r2SCAN+rVV10 run on MgI2 (space group R-3m), sheet, 2 layers finished: EA = 2.59 eV
HSE06 run on wolframite-type GaTaO4 (space group P2/c), (001) surface, 9.9 Å film finished: EA = 3.43 eV
r2SCAN run on Ag2Cr2SiS6 (space group C2/m), (010) surface, 10.2 Å film (remark: not the ground state) finished: EA = 4.52 eV
r2SCAN+D3(BJ) run on Bi2O2ClBr (space group No. 99), nanosheet, layer count 1 finished: EA = 4.61 eV
HSE06@PBE run on SnGeSeTe (space group No. 160), (11-20) face, slab thickness = 6.3 Å finished: EA = 4.05 eV
vdW-DF2 run on CaBi2S4 (space group No. 166), nanosheet, layer count 1 finished: EA = 5.41 eV
HSEsol run on MgCd2Hg2S5 (space group No. 44), (100) face, slab thickness = 6.2 Å finished: EA = 4.14 eV
r2SCAN run on TiVO4 (space group No. 11), (001) face, slab thickness = 17.9 Å finished: EA = 4.26 eV
PBEsol run on Ti3Pt2NiSi3 (space group No. 156), (11-20) face, slab thickness = 8.1 Å finished: EA = 3.75 eV
HSE06 run on Cu2InAlTe4 (space group No. 121), (100) face, slab thickness = 9.1 Å finished: EA = 3.74 eV
HSE06 run on MgZn3SSe3 (space group No. 8), (010) face, slab thickness = 8.0 Å finished: EA = 3.27 eV
N12-SX run on W2S2SeTe (space group No. 8), nanosheet, 2-layer-thick film (remark: doubtful) finished: EA = 4.87 eV
r2SCAN+rVV10 run on ZnSbI (space group No. 63), nanosheet, layer count 1 finished: EA = 4.00 eV
rev-vdW-DF2 run on RhSeI (space group No. 11), nanosheet, 2-layer-thick film finished: EA = 4.47 eV
r2SCAN run on Ga2NP (space group No. 8), (010) face, slab thickness = 8.8 Å (remark: doubtful: the cell isn't fully relaxed) finished: EA = 4.22 eV
rev-vdW-DF2 run on SrHN (space group No. 107), (110) face, slab thickness = 13.2 Å finished: EA = 1.84 eV